Calculated properties

| compound | space group | method | maximum local spin moment [Bohr magnetons] |
|---|---|---|---|
| CoCuAgF6 | P42nm | r²SCAN | 2.940 |